Calculated properties

With r2SCAN+rVV10//rev-vdW-DF2, we obtain for the reaction Ru(CH3)Cp(CO)* → RuCp(CO)* + CH3* on Ru(0001) (remark: this method puts whole depositions too far uphill) a reaction energy for separately adsorbed reactants and products of -0.82 eV.

With RPBE//rev-vdW-DF2, we obtain for the reaction of adsorbed Al(CH3)3Br with adsorbed MoO2Br to form adsorbed Al(CH3)2Br and MoO2(CH3)Br on Mo(111) (remark: this method puts whole depositions too far uphill) a reaction energy for separately adsorbed reactants and products of -1.03 eV.